Task: estimate the DFT (r2SCAN) result for C on Al's site next to interstitial H in α-Al2O3 (space group R-3c) (charge +2).
Answer: average Bader charge of 2 O atoms 3.1 Å from the defect center -1.66 e, Bader effective charge of an individual O atom at a distance of 3.2 Å from the defect center -1.67 e, Bader effective charge of an individual Al atom at a distance of 3.6 Å from the defect center 2.52 e, Bader effective charge of an individual O atom at a distance of 4.1 Å from the defect center -1.67 e, average Bader charge of 2 O atoms 4.2 Å from the defect center -1.67 e and Bader effective charge of an individual Al atom at a distance of 4.6 Å from the defect center 2.50 e